Simulation summary

WSe5 (P-3)
functional: r2SCAN+rVV10
ρ_calc: 6.55 g/cm^3
energy relative to the most stable decomposition products: 75 meV/atom
cohesion energy: 3.88 eV atom⁻¹

barium nitride BaN4 (#69)
functional: DFT-r2SCAN
ρ_calc: 3.55 g/cm^3
cohesion energy: 4.63 eV atom⁻¹
electronic density of states at the Fermi level N(EF): 0.359 per eV per atom

Ba2Sb2Te5 (P21/c)
functional: DFT-r2SCAN
ρ_calc: 5.55 g/cm^3
energy relative to the most stable decomposition products: 9 meV/atom
cohesion energy: 3.28 eV atom⁻¹

CuIn2GeO6 (#11)
functional: DFT-r2SCAN
ρ_calc: 6.66 g/cm^3
energy relative to the most stable decomposition products: 24 meV/atom
cohesion energy: 4.57 eV atom⁻¹

SrSn2Se5 (Pccn)
functional: DFT-r2SCAN
ρ_calc: 5.29 g/cm^3
energy relative to the most stable decomposition products: 44 meV/atom
cohesion energy: 3.49 eV atom⁻¹

Li3GeS2 (P2/m)
functional: DFT-r2SCAN
ρ_calc: 2.43 g/cm^3
energy relative to the most stable decomposition products: 40 meV/atom
cohesion energy: 3.58 eV atom⁻¹

Zn3SiAs4 (Pmna)
functional: r2SCAN+rVV10
ρ_calc: 5.08 g/cm^3
cohesion energy: 2.93 eV atom⁻¹
electronic density of states at the Fermi level N(EF): 0.475 per eV per atom

iron rhodium oxide FeRhO3 (#160)
functional: r2SCAN+U
ρ_calc: 6.40 g/cm^3
energy relative to the most stable decomposition products: 29 meV/atom